First-principles data

1. amorphous MoO3, OH coverage 4.1 nm⁻² (native MoOx model), reaction [C2H5O]* + Ru(EtCp)2 → EtCp* + [C2H5O]Ru(EtCp) (Ru(EtCp)2 = bis(ethylcyclopentadienyl)ruthenium) at a full inhibitor layer of ethanol (bound by EtOH + OH* → C2H5O* + H2O; 3.4 per nm²), 1.46 nm² slab cell, gas phase at 10 Pa: transition-state theory on r2SCAN+rVV10 (remark: not checked against measurements; from a constrained structure, not a true saddle; its electronic state is in doubt; one patch of a glass that a learned potential made; the products lie above the transition state; with estimated vibrations) log₁₀ of the Arrhenius prefactor for the surface reaction starting from the adsorbed state, in s⁻¹, at 250 °C 13.2
2. amorphous HfO2 with 6.7 OH per nm², reaction Hf(NMe2)4 → HfC8H24N4(H)* (in which the surface's O-H bond parts, with what it took from the surface in brackets; Hf(NMe2)4 = tetrakis(dimethylamido)hafnium) at a full inhibitor layer of 1-octanethiol (bound by OctSH + OH* → C8H17S* + H2O; 4.2 per nm²), 1.19 nm² cell, gas at 10 Pa: transition-state theory on r2SCAN+rVV10 (remark: not checked against measurements; from a constrained structure, not a true saddle; one patch of a glass that a learned potential made; with estimated vibrations) log₁₀ of the Arrhenius prefactor for the surface reaction starting from the adsorbed state, in s⁻¹, at 250 °C 9.9, common logarithm of the forward reaction rate coefficient (per second, from the adsorbed state) at 250 °C -26.3
3. pristine (100) surface of TiN, reaction [C6H13S]* + MoCl5 → Cl* + [C6H13S]MoCl4 at a full inhibitor layer of hexanethiol (bound by HexSH → C6H13S* + ½ H2; 5.6 per nm²), 1.78 nm² slab cell, gas phase at 10 Pa: transition-state theory on r2SCAN+rVV10 (remark: not checked against measurements; a higher saddle may lie on the way; from a constrained structure, not a true saddle; the adsorbed precursor is ionized, so this holds only at about one per cell; with estimated vibrations) log₁₀ of the Arrhenius prefactor for the surface reaction starting from the adsorbed state, in s⁻¹, at 400 °C 10.8
4. bare Cu(111), reaction [C4H9S]* + SiH2(NEt2)2 → NEt2* + [C4H9S]SiH2(NEt2) (SiH2(NEt2)2 = bis(diethylamino)silane) at a full inhibitor layer of butanethiol (bound by BuSH → C4H9S* + ½ H2; 6.1 per nm²), less one molecule per cell,, 1.48 nm² cell, gas at 10 Pa: transition-state theory on r2SCAN+rVV10 (remark: not checked against measurements; from a constrained structure, not a true saddle; with estimated vibrations) log₁₀ of the Arrhenius prefactor for the surface reaction starting from the adsorbed state, in s⁻¹, at 250 °C 12.2, common logarithm of the forward reaction rate coefficient (per second, from the adsorbed state) at 250 °C -22.7
5. clean Mo(110) surface, reaction HfCp2Me2 → C12H15Hf* + H* (by C-H scission; HfCp2Me2 = bis(cyclopentadienyl)dimethylhafnium), 1.12 nm² slab cell, gas phase at 10 Pa: transition-state theory on r2SCAN+rVV10 (remark: this method missed its lab check on sticking probabilities; a lower path may exist; other bonds change too; the adsorbed molecule has a nearly broken bond; the saddle may be that of another motion; with estimated vibrations) log₁₀ of the Arrhenius prefactor for the surface reaction starting from the adsorbed state, in s⁻¹, at 250 °C 12.2, common logarithm of the forward reaction rate coefficient (per second, from the adsorbed state) at 250 °C 1.6
6. clean W(110) surface, reaction Ta(NMe2)5 → Ta(NMe2)4* + NMe2* (Ta(NMe2)5 = pentakis(dimethylamido)tantalum) at a full inhibitor layer of aniline (bound by aniline → C6H6N* + ½ H2; 2.7 per nm²), 1.48 nm² slab cell, gas phase at 10 Pa: transition-state theory on r2SCAN+rVV10 (remark: not checked against measurements; with estimated vibrations) log₁₀ of the Arrhenius prefactor for the surface reaction starting from the adsorbed state, in s⁻¹, at 250 °C 9.6, common logarithm of the forward reaction rate coefficient (per second, from the adsorbed state) at 250 °C -16.3
7. adsorbate-free (111) surface of CoSi2 whose outermost trilayer is Si-Co-Si, reaction Hf(NMe2)4 → C8H23HfN4* + H* (by C-H scission; Hf(NMe2)4 = tetrakis(dimethylamido)hafnium), 1.10 nm² slab cell, gas phase at 10 Pa: transition-state theory on r2SCAN+rVV10 (remark: this method missed its lab check on sticking probabilities) log₁₀ of the Arrhenius prefactor for the surface reaction starting from the adsorbed state, in s⁻¹, at 250 °C 12.2, log kb (base 10, backward reaction, s⁻¹) at 250 °C 9.6
8. amorphous SiO2 with 4.1 OH per nm², reaction O-H* + Ta(NtBu)(NMe2)3 → O-Ta(NHtBu)(NMe2)3* (Ta(NtBu)(NMe2)3 = (tert-butylimido)tris(dimethylamido)tantalum) at a full inhibitor layer of (dimethylamino)trimethylsilane (bound by SiMe3(NMe2) + H* → SiC3H9* + C2H7N; 2.8 per nm²), less one molecule per cell,, 1.45 nm² cell, gas at 10 Pa: transition-state theory on r2SCAN+rVV10 (remark: not checked against measurements; one patch of a glass that a learned potential made; the slab has a lower form; with estimated vibrations) log₁₀ of the Arrhenius prefactor for the surface reaction starting from the adsorbed state, in s⁻¹, at 250 °C 12.2